Calculated properties

r²SCAN gives the AgAs2O8Sr2 (0 0 1) surface (space group No. 12) (top layer O, then O and Sr) a perpendicular relaxation of the outermost oxygen atoms away from the slab's central plane of -0.06 angstrom.
r²SCAN predicts that the (100) surface of AuGa2 (space group Fm-3m) (ending in half a plane of Au over 2 Ga) has a perpendicular relaxation of the outermost gold atoms away from the slab's central plane of -0.71 angstrom.
r²SCAN gives a (1 1 0) slab of manganese germanide Mn5Ge2 (space group No. 72) (top layer Mn, then Ge) a perpendicular relaxation of the outermost manganese atoms away from the slab's central plane of -0.03 angstrom.
r²SCAN gives a (0 0 1) slab of SrHfPt intermetallic (space group No. 129) (top layer Sr, then Pt) a perpendicular relaxation of the outermost strontium atoms away from the slab's central plane of 0.00 angstrom.
r²SCAN predicts that a (10-11) slab of titanium gallium nitride Ti6GaN (space group No. 148) (top layer a half layer of Ga, then Ti) has a perpendicular relaxation of the outermost gallium atoms away from the slab's central plane of -0.27 angstrom.
r²SCAN gives the BiOSe (1 0 3) surface (space group No. 139) (top layer OSe, then 2 Bi) a perpendicular relaxation of the outermost selenium atoms away from the slab's central plane of 0.07 angstrom and a perpendicular relaxation of the outermost oxygen atoms away from the slab's central plane of -0.28 angstrom.
r²SCAN predicts that the (10-10) surface of Sc9Mg3O2 (space group P-3m1) (ending in half a plane of Sc over ScMgO, 2 Sc and ScMg) has a perpendicular relaxation of the outermost scandium atoms away from the slab's central plane of -0.03 angstrom.
r2SCAN+rVV10 gives the NaBC6H3F5 (1 0 -2) surface (space group No. 4) (top layer F, then H) a perpendicular relaxation of the outermost fluorine atoms away from the slab's central plane of 0.06 angstrom.
r²SCAN predicts that a (1 1 0) slab of tantalum germanide Ta5Ge3 (space group No. 140) (top layer a half layer of Ge, then 2 Ta) has a perpendicular relaxation of the outermost germanium atoms away from the slab's central plane of -0.06 angstrom.
r2SCAN+rVV10 predicts that a (1 0 1) slab of cesium thallium bromide Cs2TlBr5 (space group No. 62) (top layer 2 Br, then Cs, TlBr (out of CsTlBr), Cs (out of CsTlBr), Br and 2 Br) has a perpendicular relaxation of the outermost bromine atoms away from the slab's central plane of 0.01 angstrom.
r²SCAN predicts that a (0 0 1) slab of LaPdAl2 intermetallic (space group No. 63) (top layer Al, then LaPd) has a perpendicular relaxation of the outermost aluminum atoms away from the slab's central plane of -0.19 angstrom.
r²SCAN gives a (1 1 0) slab of LiMg2Tl intermetallic (space group No. 225) (top layer LiMg2Tl, then LiMg2Tl) a perpendicular relaxation of the outermost lithium atoms away from the slab's central plane of 0.43 angstrom, a perpendicular relaxation of the outermost magnesium atoms away from the slab's central plane of 0.05 angstrom and a perpendicular relaxation of the outermost thallium atoms away from the slab's central plane of 0.15 angstrom.
r²SCAN predicts that the F8GeZn3 (0 1 0) surface (space group No. 8) (top layer F8GeZn3, then F8GeZn3) has a perpendicular relaxation of the outermost germanium atoms away from the slab's central plane of 0.28 angstrom.
r²SCAN predicts that the (110) surface of B2 VRu (space group Pm-3m) (ending in VRu over VRu) has a perpendicular relaxation of the outermost vanadium atoms away from the slab's central plane of 0.05 angstrom and a perpendicular relaxation of the outermost ruthenium atoms away from the slab's central plane of -0.13 angstrom.
r²SCAN gives the (110) surface of TiRuSi (space group Ima2) (ending in half a plane of Ru over Ti) a perpendicular relaxation of the outermost ruthenium atoms away from the slab's central plane of -0.42 angstrom.
r²SCAN gives a (0 0 1) slab of potassium bismuth oxide KBiO2 (space group No. 15) (top layer O, then KBi) a perpendicular relaxation of the outermost oxygen atoms away from the slab's central plane of -0.09 angstrom.
r²SCAN predicts that the (110) surface of LaPt4In (space group F-43m) (ending in half a plane of Pt over LaPt2In) has a perpendicular relaxation of the outermost platinum atoms away from the slab's central plane of -0.18 angstrom.
r²SCAN gives a (10-11) slab of zirconium aluminum antimonide Zr5AlSb3 (space group No. 193) (top layer a half layer of Al, then Zr) a perpendicular relaxation of the outermost aluminum atoms away from the slab's central plane of 0.14 angstrom.
r²SCAN gives the delafossite CuO2Rh (10-11) surface (space group No. 166) (top layer a half layer of Cu, then O) a perpendicular relaxation of the outermost copper atoms away from the slab's central plane of -0.64 angstrom.
r²SCAN gives a (0 0 1) slab of yttrium silver selenide YAgSe2 (space group No. 113) (top layer 2 Se, then Y) a perpendicular relaxation of the outermost selenium atoms away from the slab's central plane of 0.08 angstrom.
r²SCAN gives the (10-10) surface of Cu2InGaO4 (space group P-3m1) (ending in CuO2 over InGa) a perpendicular relaxation of the outermost copper atoms away from the slab's central plane of -0.14 angstrom.
r²SCAN predicts that the AlC2Zr3 MAX phase (10-12) surface (top layer a half layer of Al2C2, then Zr) has a perpendicular relaxation of the outermost aluminum atoms away from the slab's central plane of -1.42 angstrom and a perpendicular relaxation of the outermost carbon atoms away from the slab's central plane of -0.35 angstrom.
r²SCAN gives a (0 0 1) slab of yttrium manganese ruthenium germanide YMnRuGe2 (space group No. 119) (top layer a half layer of Y, then Ge) a perpendicular relaxation of the outermost yttrium atoms away from the slab's central plane of -0.50 angstrom.
r²SCAN gives a (01-18) slab of MnNi4Ga3 intermetallic (space group No. 166) (top layer MnNi4Ga3, then MnNi4Ga3) a perpendicular relaxation of the outermost gallium atoms away from the slab's central plane of 0.14 angstrom, a perpendicular relaxation of the outermost nickel atoms away from the slab's central plane of -0.14 angstrom and a perpendicular relaxation of the outermost manganese atoms away from the slab's central plane of 0.12 angstrom.
r²SCAN gives a (1 0 3) slab of LaNi2Sn2 intermetallic (space group No. 139) (top layer Ni, then Sn) a perpendicular relaxation of the outermost nickel atoms away from the slab's central plane of -0.74 angstrom.
r²SCAN predicts that the stannite CuGaSe4Zn2 (0 0 1) surface (top layer a half layer of Zn, then 2 Se) has a perpendicular relaxation of the outermost zinc atoms away from the slab's central plane of -1.26 angstrom.
r²SCAN gives a (0 0 1) slab of scandium germanide ScGe3 (space group No. 63) (top layer ScGe3, then ScGe3) a perpendicular relaxation of the outermost scandium atoms away from the slab's central plane of -0.03 angstrom.
r²SCAN predicts that the (001) surface of Sr2Ru2Ge2N (space group C2/m) (ending in Sr over Ge) has a perpendicular relaxation of the outermost strontium atoms away from the slab's central plane of -0.09 angstrom.
r2SCAN+rVV10 gives the SSe2Zr (1 0 -1) surface (space group No. 11) (top layer S, then 2 Se) a perpendicular relaxation of the outermost sulfur atoms away from the slab's central plane of -0.08 angstrom.
r²SCAN predicts that the (01-12) surface of BiCuF6 (space group R-3) (ending in F over 2 F) has a perpendicular relaxation of the outermost fluorine atoms away from the slab's central plane of -0.42 angstrom.
r²SCAN predicts that the (10-1) surface of RbSO2F (space group P21/m) (ending in S over 2 O) has a perpendicular relaxation of the outermost sulfur atoms away from the slab's central plane of 0.00 angstrom.
r²SCAN predicts that the (101) surface of CsCu5Se3 (space group Pmma) (ending in Cu over Se) has a perpendicular relaxation of the outermost copper atoms away from the slab's central plane of -0.52 angstrom.